First-principles data

We ran SevenNet-0 (machine-learned potential) on Ge2Si3 [Cm] and found that its heat of formation is 0.0 eV per atom.